1. CrV2WN4 [P-6m2, no. 187], P-6m2-ordered, unlike-pair fraction 18%: PBEsol+DMFT largest lasting moment of a d shell in the paramagnet 0.556 μB, largest instantaneous moment of a d shell 1.989 μB, mass enhancement of the quasiparticles 1.345
2. Ti6Ga2C [Fm-3m, no. 225]: BEEF-vdW magnetic moment 0.2 μB/atom
3. RbKNaSb [P6_3mc, no. 186]: PET-MAD-S 1.6+D3(BJ) (machine-learned potential) bulk modulus 14 GPa
4. V5CrFe4 [P4/mmm, no. 123]: GGA-PBEsol (remark: doubtful) lowest optical phonon at the zone centre (negative if imaginary) 71.71 cm⁻¹
5. PtIn2GeO6 [R3, no. 146], uniaxial [0001] strain of +2.4%: r2SCAN meta-GGA energy relative to the unstrained cell 2.595 meV/atom, uniaxial stress, positive in tension 2.959 GPa
6. CdZr3O [Cmcm]: r²SCAN+D3(BJ)-ATM volume 18 Å³/atom
7. Mg2AuGaSe4 [I-42m, no. 121]: r2SCAN meta-GGA formation energy -0.9 eV/atom
8. CaLa2Ag6 [P6/mmm, no. 191], uniaxial [11-20] strain of -1.6%: PET-OMat-S (machine-learned potential) energy relative to the unstrained cell 0.901 meV/atom, uniaxial stress, positive in tension -0.686 GPa